Simulation summary

With rev-vdW-DF2, we obtain for the reaction Al(CH3)3* → Al(CH3)2* + CH3* on W(110) (remark: the saddle is mainly another motion than the bond's breaking) a Al-C distance in the transition state (breaking bond) of 2.16 Å, a magnitude of the transition state's imaginary frequency (rigid slab) of 20 cm-1, a net Bader charge on the adsorbate in the transition state of 0.03 e and a zero-point correction to the forward barrier of 0.02 eV.
With rev-vdW-DF2, we obtain for the reaction Al(iPr-amd)(CH3)2* → Al(iPr-amd)(CH3)* + CH3* on Al/Ni-terminated NiAl(110) (iPr-amd: N,N'-diisopropylacetamidinate) a Al-C distance in the transition state (breaking bond) of 2.59 Å, a magnitude of the transition state's imaginary frequency (rigid slab) of 102 cm-1, a net Bader charge on the adsorbate in the transition state of -0.31 e and a zero-point correction to the forward barrier of 0.04 eV.
With rev-vdW-DF2, we obtain for the reaction Al(C2H5)I2* → AlI2* + C2H5* on Al/Sc-terminated Al3Sc(111) a Al-C distance in the transition state (breaking bond) of 2.52 Å, a magnitude of the transition state's imaginary frequency (rigid slab) of 135 cm-1, a net Bader charge on the adsorbate in the transition state of -1.28 e and a zero-point correction to the forward barrier of -0.04 eV.
With rev-vdW-DF2, we obtain for the reaction Al(CH3CH(CH2)CH3)Br* → AlBr* + CH3CH(CH2)CH3* on Al-terminated Al3Ta(110) a Al-C distance in the transition state (breaking bond) of 2.42 Å, a magnitude of the transition state's imaginary frequency (rigid slab) of 57 cm-1, a net Bader charge on the adsorbate in the transition state of -0.78 e and a zero-point correction to the forward barrier of -0.02 eV.
Calculations on cleavage of the bond between Al and the CH3CH(CH2)CH3 ligand in Al(CH3CH(CH2)CH3)F* yielding AlF* and CH3CH(CH2)CH3* on Al-terminated γ-TiAl(110) with rev-vdW-DF2 yield a Al-C distance in the transition state (breaking bond) of 2.68 Å, a magnitude of the transition state's imaginary frequency (rigid slab) of 39 cm-1, a net Bader charge on the adsorbate in the transition state of -0.94 e and a zero-point correction to the forward barrier of -0.01 eV.
Calculations on the reaction AlH(Cp)* → AlH* + (Cp)* on Al-terminated Al3Ti(110) with rev-vdW-DF2 (remark: the saddle has no imaginary mode on a rigid slab) yield a Al-C distance in the transition state (breaking bond) of 3.17 Å and a zero-point correction to the forward barrier of -0.03 eV.
Calculations on the dissociation of adsorbed Al(CH3)Cl into adsorbed AlCl and CH3 on the Al-terminated RuAl(100) surface with rev-vdW-DF2 yield a Al-C distance in the transition state (breaking bond) of 2.77 Å, a magnitude of the transition state's imaginary frequency (rigid slab) of 59 cm-1, a net Bader charge on the adsorbate in the transition state of -1.20 e and a zero-point correction to the forward barrier of -0.05 eV.
With rev-vdW-DF2, we obtain for the Al(CH3)2Cl2* + Rh(PF3)2* → Rh(CH3)(PF3)2* + Al(CH3)Cl2* step on the (110) surface of RhAl with mixed Al/Rh termination a Al-C distance in the transition state (breaking bond) of 3.42 Å, a C-Rh distance in the transition state (forming bond) of 2.20 Å, a magnitude of the transition state's imaginary frequency (rigid slab) of 35 cm-1, a net Bader charge on the adsorbate in the transition state of -1.06 e and a zero-point correction to the forward barrier of 0.00 eV.